{"formula": "CoAgCu4", "sg": "P4mm", "case": "(110) surface, 7.3 Å film", "xc": "WC", "remark": "doubtful", "spin polarization P close to the Fermi level [%]": -48.19}
{"formula": "Heusler Co2FeSi", "case": "Li on the Fe site (Li_Fe), site fraction 1/8", "xc": "DFT (PBEsol)", "remark": "doubtful", "spin polarization P close to the Fermi level [%]": -54.06}
{"formula": "L10 TiAl", "case": "Fe on the Al site (Fe_Al), doped with 12.5% iron", "xc": "HSE12", "spin polarization P close to the Fermi level [%]": 19.03, "net magnetic moment of the simulation cell (spin only) [μ_B]": 5.736, "maximum atom-resolved spin moment [μ_B]": 3.259}
{"formula": "IrF4", "sg": "Fdd2", "xc": "DFT (LDA)", "remark": "doubtful: the smearing may have much effect on the result", "spin polarization P close to the Fermi level [%]": -39.52, "maximum atom-resolved spin moment [μ_B]": 0.467}
{"formula": "Sr2NiCuSb2", "sg": "#187", "case": "Fe on the Ni site (Fe_Ni), site fraction 1/4", "xc": "optPBE-vdW", "spin polarization P close to the Fermi level [%]": -9.36, "net magnetic moment of the simulation cell (spin only) [μ_B]": 2.562, "maximum atom-resolved spin moment [μ_B]": 2.588}
{"formula": "EuGa2Al2", "sg": "I4/mmm", "case": "(100) surface, 8.4 Å film", "xc": "DFT (r2SCAN)", "spin polarization P close to the Fermi level [%]": 48.48, "maximum atom-resolved spin moment [μ_B]": 7.009}
{"formula": "FeRh5Ga4", "sg": "#123", "case": "(110) facet, 4.2-Å-thick slab", "xc": "r²SCAN+rVV10", "remark": "doubtful", "spin polarization P close to the Fermi level [%]": -28.81}
{"formula": "Co2N", "sg": "#58", "case": "(100) facet, 4.2-Å-thick slab", "xc": "TASK", "spin polarization P close to the Fermi level [%]": -78.44, "maximum atom-resolved spin moment [μ_B]": 2.008}